Calculated properties

According to rev-vdW-DF2, COOH adsorbed on Mo(110) already carrying 10.7 O adatoms per square nanometre (1.12 nm² cell) (remark: the layer has a lower arrangement that the search missed) has a nearest surface Mo distance from adsorbate O of 2.22 angstrom, a nearest surface Mo distance from adsorbate C of 2.14 angstrom, a maximum O-C bond length within the adsorbate of 1.34 angstrom and an oxygen–hydrogen bond length in the adsorbate of 0.99 angstrom.